Simulation summary

Cs3Ta3O6(BO3)2 in P31m | DFT (r2SCAN) (remark: without LO-TO splitting) | maximum zone-center phonon frequency (no LO-TO splitting): 1235 cm-1
CaCs₂Cl₄ in I4/mmm | r2SCAN+rVV10 (remark: without LO-TO splitting) | maximum zone-center phonon frequency (no LO-TO splitting): 301 cm-1